Calculated properties

aluminium trichloride (AlCl3) [R-3c, No. 167], neutral native Al interstitial, supercell size: 32 atoms by PBE+D3(BJ) (remark: doubtful) => net spin moment of the cell 0.023 μB, largest spin moment on one atom 0.003 μB
willemite-II trisilicon tetranitride, Sb at the Si position, dopant: Sb, 16.7% by PBE (remark: doubtful) => net spin moment of the cell 0.391 μB, largest spin moment on one atom 0.050 μB
calcite-type GaBO3 [R-3c], neutral Ga vacancy, 40-atom cell by PBEsol => net spin moment of the cell 3 μB, largest spin moment on one atom 0.191 μB
CdNiO2 [R-3m, No. 166], neutral Ni vacancy, supercell size: 32 atoms by LDA (remark: doubtful: the moment doesn't fit the electron count, so bands are partly filled on this k-mesh) => net spin moment of the cell 2.608 μB, largest spin moment on one atom 1.386 μB
arsenopyrite (iron arsenide sulfide), neutral Fe antisite on the S site, supercell size: 36 atoms by PBEsol (remark: doubtful) => net spin moment of the cell 2 μB
Au2SnS3 [Cc, No. 9], neutral S antisite on the Au site (site 1 of 2), supercell size: 36 atoms by PBE => net spin moment of the cell 1 μB, largest spin moment on one atom 0.107 μB
Pb5Sn3Se8 [P2/m, No. 10], neutral Se antisite on the Pb site (site 3 of 3), supercell size: 32 atoms by PBE (remark: doubtful) => net spin moment of the cell 0.186 μB, largest spin moment on one atom 0.083 μB
ScAl3O6 [P-3m1], neutral Sc vacancy, 40-atom cell by PBEsol => net spin moment of the cell 2.999 μB, largest spin moment on one atom 0.323 μB
rhombohedral tetraaluminium tricarbide [R-3m, No. 166], Ge at the Al position (site 1 of 2), 1/16 substitution by PBE (remark: doubtful) => net spin moment of the cell 0.123 μB, largest spin moment on one atom 0.021 μB
Zn2GeSiN4 [Pc], neutral Zn vacancy (site 1 of 2), 32-atom cell by PBE => net spin moment of the cell 2 μB, largest spin moment on one atom 0.282 μB
MgZn2Te3 [Pmm2], neutral Mg vacancy, 24-atom cell by r²SCAN+D3(BJ)-ATM (remark: doubtful: the moment doesn't fit the electron count, so bands are partly filled on this k-mesh) => net spin moment of the cell 0.774 μB, largest spin moment on one atom 0.093 μB
MgCdZnO3 [Cm, No. 8], neutral Mg vacancy, +1% biaxial strain in the (11-20) plane, 24-atom supercell by LDA => net spin moment of the cell 0.000 μB, largest spin moment on one atom 0.000 μB
Mg3InGaO6 [R3m, No. 160], N at the O position (site 3 of 6), 1/18 substitution by PBEsol => net spin moment of the cell 1 μB, largest spin moment on one atom 0.488 μB
Sn3Ge3N8 [R3, No. 146], C at the N position (next to 3 Sn), 1/16 substitution by PBEsol => net spin moment of the cell 1 μB, largest spin moment on one atom 0.356 μB
KInTe2 [I4/mcm], Pb substituting for In, 1 in 8 by r²SCAN (remark: doubtful: the moment doesn't fit the electron count, so bands are partly filled on this k-mesh) => net spin moment of the cell 0.545 μB, largest spin moment on one atom 0.063 μB
CsYCdSe3 [Cmcm], neutral Cd vacancy, 36-atom cell by PBEsol (remark: doubtful: the moment doesn't fit the electron count, so bands are partly filled on this k-mesh) => net spin moment of the cell 1.696 μB, largest spin moment on one atom 0.243 μB